r²SCAN ΔSCF run on InGaZnO4 in a low-density amorphous state at 5.53 g/cm³, O atom (neighbours Ga at 1.96 Å (which has 5 O), Zn at 1.96 Å (4 O), In at 2.17 Å (5 O), In at 2.22 Å (5 O); 2.54 Å from the defect) at interstitial H (charge -1; as H on metal; nearest metals In at 1.9 Å, In at 2.0 Å, Zn at 2.2 Å, Ga at 3.2 Å and Zn at 3.3 Å) (remark: not checked against measurements; a learned potential made the glass; usually not the lowest form at this charge; without the cell's charged background, about 0.2 eV higher per unit of positive charge) finished: XPS chemical shift ΔE_b of the O 1s level relative to its mean in the defect-free film = -0.10 eV
PBEsol ΔSCF on r²SCAN+rVV10 geometries run on α-cristobalite SiO2(101) with 2.4 OSiMe3 and 2.4 OH per nm², O atom (in CH2O2; bonded to H and C; donating an H bond to O) of reacted HCOOH (turned into C2H5O2 (with CH3 from the slab, on Si)), coverage 0.61 per nm² (remark: not checked against measurements; one of several forms of this termination; other products may be lower) finished: O 1s CLS vs. gaseous HCOOH (O site bonded to H and C) = -3.13 eV